In₃AlSbN₃ in Pmm2, #25 | PET-OMAD-S (machine-learned potential) | shear modulus (Hill average): 37.37 GPa | Young's modulus (Hill average): 99.60 GPa | Poisson's ratio (Hill average): 0.333 | longitudinal speed of sound in a polycrystal: 4.886 km/s | transverse speed of sound in a polycrystal: 2.447 km/s | elastic Debye temperature: 313.0 K
Ca₂AuIn in P4/mmm, #123 | PET-MAD-S 1.6 (machine-learned potential) | shear modulus (Hill average): 23.84 GPa | Young's modulus (Hill average): 60.56 GPa | elastic constant C11: 68.15 GPa | elastic constant C12: 24.99 GPa | elastic constant C13: 36.81 GPa | elastic constant C33: 61.87 GPa
MgCuZn₃O₅ in Imm2, #44 | SevenNet-l3i5 (machine-learned potential) | shear modulus (Hill average): 31.27 GPa | Young's modulus (Hill average): 86.46 GPa | Poisson's ratio (Hill average): 0.382 | longitudinal speed of sound in a polycrystal: 5.764 km/s | transverse speed of sound in a polycrystal: 2.516 km/s | elastic Debye temperature: 367.1 K
Cu₂HgSnSTe₃ in Cm, #8 | PET-OMat-S (machine-learned potential) | shear modulus (Hill average): 18.41 GPa | Young's modulus (Hill average): 48.80 GPa | Poisson's ratio (Hill average): 0.325 | longitudinal speed of sound in a polycrystal: 3.371 km/s | transverse speed of sound in a polycrystal: 1.716 km/s | elastic Debye temperature: 187.2 K